First-principles data

LaScGa2 (P4/mmm), -0.5% uniaxial strain along [001] by DFT (PBEsol) (remark: without LO-TO splitting) => highest-frequency Γ mode without LO–TO splitting 202 cm-1
ordered Hg0.5Zn0.5S (Pna2_1), biaxially strained by +2% in the (001) plane by DFT (PBEsol) (remark: without LO-TO splitting) => highest-frequency Γ mode without LO–TO splitting 314 cm-1
CaZn3SeTeS2 (Pmm2) by r2SCAN meta-GGA (remark: without LO-TO splitting) => highest-frequency Γ mode without LO–TO splitting 317 cm-1
CuMg2AlS4 (I-4) by DFT (PBEsol) (remark: without LO-TO splitting) => highest-frequency Γ mode without LO–TO splitting 434 cm-1
Sc2N (P6_3mc), biaxially strained by +2.4% in the (11-20) plane by PET-MAD-S 1.6 (machine-learned potential) (remark: without LO-TO splitting) => highest-frequency Γ mode without LO–TO splitting 440 cm-1
Hg3ZnSeTe3 (Pmm2), biaxially strained by +2.4% in the (001) plane by GAM (remark: without LO-TO splitting) => highest-frequency Γ mode without LO–TO splitting 139 cm-1
Pd3In (Pm-3m), biaxially strained by -0.75% in the (111) plane by DFT-LDA (remark: without LO-TO splitting) => highest-frequency Γ mode without LO–TO splitting 219 cm-1
Fr2AgAsCl6 (Fm-3m) by r2SCAN meta-GGA (remark: without LO-TO splitting) => highest-frequency Γ mode without LO–TO splitting 258 cm-1
NiO2 (nickel dioxide) (P6_3mc) by HSE06+D3 (remark: without LO-TO splitting) => highest-frequency Γ mode without LO–TO splitting 720 cm-1
Cd3Zn3SeTe5 (P3m1), +2% uniaxial deformation along [0001] by PET-MAD-S 1.6+D3(BJ) (machine-learned potential) (remark: without LO-TO splitting) => highest-frequency Γ mode without LO–TO splitting 217 cm-1
Sr2RuCuSi2 (P-4m2) by PET-MAD-S 1.6 (machine-learned potential) (remark: without LO-TO splitting) => highest-frequency Γ mode without LO–TO splitting 347 cm-1
MgBeZn2Te4 (P3m1) by r2SCAN meta-GGA (remark: without LO-TO splitting) => highest-frequency Γ mode without LO–TO splitting 456 cm-1
Mg2Ni4AsP3 (Amm2), under +5.4% shear between [100] and [001] by MACE-MPA-0 (machine-learned potential) (remark: without LO-TO splitting) => highest-frequency Γ mode without LO–TO splitting 444 cm-1
In2Ga2PAs3 (R3m), +3% biaxial strain parallel to (10-10), zero out-of-plane strain by PET-OMAD-S (machine-learned potential) (remark: without LO-TO splitting) => highest-frequency Γ mode without LO–TO splitting 296 cm-1
CsCdClBr2 (P2_1/m) by r2SCAN meta-GGA (remark: without LO-TO splitting) => highest-frequency Γ mode without LO–TO splitting 253 cm-1
SbSO (I4/mmm), -2% uniaxial deformation along [110] by HSE06 hybrid DFT (remark: without LO-TO splitting) => highest-frequency Γ mode without LO–TO splitting 541 cm-1
FeAuF6 (R-3), +1.6% biaxial strain parallel to (10-10), zero out-of-plane strain by MACE-MPA-0 (machine-learned potential) (remark: without LO-TO splitting) => highest-frequency Γ mode without LO–TO splitting 586 cm-1
CaZr2Pt3 (P4/mmm) by DFT (PBEsol) (remark: without LO-TO splitting) => highest-frequency Γ mode without LO–TO splitting 206 cm-1
fluorite-type strontium bromide by HSE06+D3 (remark: without LO-TO splitting) => highest-frequency Γ mode without LO–TO splitting 114 cm-1
ScSBr (C2/m) by HSE06+D3(BJ) (remark: without LO-TO splitting) => highest-frequency Γ mode without LO–TO splitting 352 cm-1
Sr3CaN2Br2 (R-3m) by DFT (PBEsol) (remark: without LO-TO splitting) => highest-frequency Γ mode without LO–TO splitting 404 cm-1
Au2AgIn2Sn (P-4m2) by r2SCAN meta-GGA (remark: without LO-TO splitting) => highest-frequency Γ mode without LO–TO splitting 148 cm-1
NbRuIrCo (Pmmm) by HSE06 hybrid DFT (remark: without LO-TO splitting) => highest-frequency Γ mode without LO–TO splitting 228 cm-1
LaHfRh2 (P4/mmm) by HISS (remark: without LO-TO splitting) => highest-frequency Γ mode without LO–TO splitting 178 cm-1
CaLaAu4 (Imm2) by PET-OMat-S (machine-learned potential) (remark: without LO-TO splitting) => highest-frequency Γ mode without LO–TO splitting 168 cm-1
NaAlS2 (C2), on the lattice of NaAlSe2 by r2SCAN meta-GGA (remark: without LO-TO splitting) => highest-frequency Γ mode without LO–TO splitting 498 cm-1
LuYTl2Te3S (Pm) by PET-MAD-S 1.6 (machine-learned potential) (remark: without LO-TO splitting) => highest-frequency Γ mode without LO–TO splitting 228 cm-1
CoPdNi2 (P4/mmm) by HSE06 hybrid DFT (remark: doubtful: it relaxed to a cell whose proportions differ from the given one's by over 8%; without LO-TO splitting) => highest-frequency Γ mode without LO–TO splitting 253 cm-1
Pb4SSe2Te (P2/m) by PET-OMat-S (machine-learned potential) (remark: without LO-TO splitting) => highest-frequency Γ mode without LO–TO splitting 156 cm-1
ScRhTe (F-43m), biaxially strained by +1.5% in the (001) plane by PET-MAD-S 1.6+D3(BJ) (machine-learned potential) (remark: without LO-TO splitting) => highest-frequency Γ mode without LO–TO splitting 231 cm-1
HfSn3SSe7 (P3m1), +2.4% biaxial strain parallel to (0001), zero out-of-plane strain by r²SCAN+D3(BJ) (remark: without LO-TO splitting) => highest-frequency Γ mode without LO–TO splitting 302 cm-1
BaZnGa2Al (I-4m2), +2% uniaxial deformation along [001] by r2SCAN meta-GGA (remark: without LO-TO splitting) => highest-frequency Γ mode without LO–TO splitting 253 cm-1